Crystal, Space group, System, Method, Remark, Result
Nb2ReS6, -, 2D sheet, AM05, -, work function Φ 5.67 eV
cubic PbSi5N8, F-43m, -, HSE06@PBE, -, theoretical energy band gap 3.61 eV
GeSnS4, -, "sheet, on the lattice of GeSnSe4", DFT-PBEsol, -, electron affinity χ 5.81 eV
trigonal Si6C5Ge, P3m1, pressurized to 4.5 GPa, DFT-r2SCAN, -, mean density of states in a window of roughly ±0.4 eV centred on EF 0.123 states/eV per atom
hexagonal La2Ni2I, P-6m2, -0.75% biaxial strain parallel to (11-20), DFT-PBE, -, mean density of states in a window of roughly ±0.2 eV centred on EF 0.971 states/eV per atom; strain-induced change in total energy 0.638 meV per atom; half-trace of the in-plane stress tensor (compression negative) -0.524 GPa
cubic AlGa3P4, P-43m, -1.2% biaxial strain parallel to (001), GW (G0W0 from PBEsol), -, "theoretical direct gap Eg,dir 1.964 eV"
hexagonal K6ZnS4, P63mc, +1.5% [11-20] uniaxial strain, DFT-r2SCAN, -, CBM effective mass 0.41 m_0
trigonal W4S7Se, P3m1, -3% [11-20] uniaxial strain, DFT-r2SCAN, doubtful, CBM effective mass 0.55 m_0
trigonal Ba3ZrSn2O9, P-3m1, -, DFT-PBE, -, wavenumber of the lowest-lying optical phonon at the Brillouin zone centre (negative if imaginary) 89.27 cm-1
trigonal Sc2InN3, P-3m1, -, MACE-MPA-0 (machine-learned potential), -, C44 89.25 GPa; ν_VRH 0.244; longitudinal sound speed in the polycrystalline material 7.489 km/s; isotropic aggregate VS 4.355 km/s; elastic-constant Debye temperature TD 628.3 K
tetragonal InLaNb2O7, I-4m2, -, DFT (LDA), doubtful: it includes the strain energy of another functional's geometry, formation energy from the elements -2.97 eV/atom
orthorhombic TiPdSi2, Pmn21, +3% [100] uniaxial strain, DFT-PBE, -, maximum distance from Ti to its first-shell neighbors 3.385 Å; average lateral strain -1.224 %
rhombohedral KLiNb2O6, R3, -, SevenNet-0 (machine-learned potential), -, atomic volume 13.2 A^3/atom
Ga5AlP6, Cm, +2% biaxial strain in the (001) plane, GLLB-SC, -, directional harmonic mean hole mass ⟨1/mh*⟩⁻¹ 0.267 m_0
zinc-blende SiGe, -, -0.75% biaxial strain parallel to (001), DFT-PBEsol, -, "theoretical direct gap Eg,dir 1.608 eV"
orthorhombic Na2Zn2CTe, Pmm2, -, DFT-PBEsol, -, lattice parameter along the a axis 3.817 Å; lattice parameter b 4.599 Å; lattice parameter c 7.108 Å; density 4.210 g/cm³; average nearest-neighbor distance 2.374 Å